First-principles data

The B interstitial in hexagonal WC (tungsten monocarbide) (#187) (B2H6 and H2 partial pressures of 1 bar each, compound formation neglected) was studied in RPBE on rescaled r2SCAN geometries (remark: not checked against measurements; beyond the dilute limit, so only a formal value), where its log10 of the equilibrium concentration of dissolved B in atoms per host atom at 400 °C equals -1.6 and its log10 of the equilibrium concentration of dissolved B in atoms per host atom at 800 °C equals 0.8.